Computed values

r2SCAN gives Sr2STe (space group R3m) a lowest optical-branch frequency at the BZ center (negative for an imaginary mode) of 92.44 1/cm, a Tr(κ$_{L}$)/3 at room temperature of 3.154 W/(m·K), an in-plane (⊥ c) lattice thermal conductivity at room temperature of 3.281 W/(m·K), a κ$_{L}$,c(300 K) of 2.899 W/(m·K) and a lattice thermal conductivity (κ$_{xx}$ + κ$_{yy}$ + κ$_{zz}$)/3 at room temperature with one isotope per element of 3.195 W/(m·K).